Calculated properties

Within r2SCAN+rVV10, the reaction Ru(tmm)(CO)3 → C7H5O3Ru* + H* (by C-H scission; Ru(tmm)(CO)3 = tricarbonyl(trimethylenemethane)ruthenium) at a full inhibitor layer of imidazole (bound by imidazole → C3H3N2* + ½ H2; 4.4 per nm²), less one molecule per cell, on bare Ru(0001) (1.57 nm² cell) is found to have a q_Bader of the reacting Ru atom at the transition state of 0.10 e, a q_Bader of the reacting C atom at the transition state of -0.37 e and a q_Bader of the reacting H atom at the transition state of -0.05 e. Within r2SCAN+rVV10, the reaction Hf(NMe2)4 → C8H23HfN4* + H* (by C-H scission; Hf(NMe2)4 = tetrakis(dimethylamido)hafnium) on bare RuO2(110) (1.18 nm² cell) (remark: r2SCAN+rVV10's magnetism here may be an artefact) is found to have a q_Bader of the reacting Ru atom at the transition state of 1.65 e, a q_Bader of the reacting C atom at the transition state of 0.59 e and a q_Bader of the reacting H atom at the transition state of -0.12 e.